Computed values

Formula; Symmetry; Theory; Remark; Volume [Å³/atom]
trigonal NbV₅ intermetallic; #164; PET-OMat-S (machine-learned potential); -; 14
tetragonal lanthanum platinum antimonide (LaPt₃Sb); #107; r²SCAN+D3(BJ); -; 21
Nb5VCr2; C2; HSE06; -; 16
monoclinic Sb₁₆Te₅Se; #10; rev-vdW-DF2; -; 31
orthorhombic FeMn₃Co₂Pt₄ intermetallic; #38; PBEsol; not the ground state; 13
MnAl5Cd; Ama2; r2SCAN; -; 16
monoclinic titanium indium aluminum nitride (TiInAl₂N₄); #6; r2SCAN; -; 12
Mo3Ni; Pm-3n; r2SCAN; -; 14
ZrPt2Si2; Fmmm; MACE-MPA-0 (machine-learned potential); doubtful; 16
tetragonal zirconium titanium silicide (Zr₂TiSi₂); #127; PET-OMAD-S (machine-learned potential); -; 17
Lu3Sc3In2O; Fmm2; MACE-MPA-0 (machine-learned potential); -; 22
Zr2TaNbSe4Te4; C2/m; rVV10; -; 27
orthorhombic TiNiAl₂ intermetallic; #63; r2SCAN; -; 14
Zr3TiS8; R-3m; MACE-MPA-0+D3(BJ) (machine-learned potential); -; 22
monoclinic LiNaB₁₂C₂; #6; HSE12s; -; 8
tetragonal Pt₈CuAg₃ intermetallic; #115; MACE-MPA-0 (machine-learned potential); -; 17
Pt8Au; Immm; PET-OMAD-S (machine-learned potential); -; 15
triclinic CdGeAsP; #1; PET-OMAD-S (machine-learned potential); -; 24
orthorhombic Hf₂Pt₃Ni₃ intermetallic; #47; MACE-MPA-0 (machine-learned potential); -; 15
rhombohedral Ta₈Co₃NiAl₁₂ intermetallic; #166; MACE-MPA-0 (machine-learned potential); -; 15
tetragonal yttrium aluminum nitride (YAlN₂); #123; r2SCAN; -; 12
tetragonal ScZr₂Ni₂ intermetallic; #127; PBEsol; -; 17
BaMoW2Se3; P21/m; optPBE-vdW; -; 23
monoclinic mercury thallium tin iodide (HgTl₂SnI₄); #12; r²SCAN+D3(BJ)-ATM; -; 39